Computed values

Q: What does r2SCAN give for RbSbO2 [C2/c]?
A: The mean Rb-site bond distance (CN = 6) is 3.011 Å.